Computed values

r2SCAN+rVV10 run on C19H14Cl2N2O (P-1) finished: energy spacing of the two uppermost valence bands = 0.01 eV
r2SCAN+rVV10 run on C9H18Cl2N6OS (P-1, triclinic) finished: energy spacing of the two uppermost valence bands = 0.05 eV
r²SCAN run on K3SeBrF6 (P4/mbm, tetragonal) finished: energy spacing of the two uppermost valence bands = 0.00 eV
r²SCAN run on LiTaO3 (P4mm, tetragonal) finished: energy spacing of the two uppermost valence bands = 0.00 eV
r²SCAN run on SrCa2Ti2O7 (P4_2/mnm, tetragonal) finished: energy spacing of the two uppermost valence bands = 0.00 eV
r²SCAN run on Li3Zr4F19 (P-1, triclinic) finished: energy spacing of the two uppermost valence bands = 0.00 eV
r2SCAN+rVV10 run on Na6HgBr6Cl2 (Fm-3m) finished: energy spacing of the two uppermost valence bands = 0.00 eV
r2SCAN+rVV10 run on Cs2LiTmBr6 (Fm-3m) finished: energy spacing of the two uppermost valence bands = 0.00 eV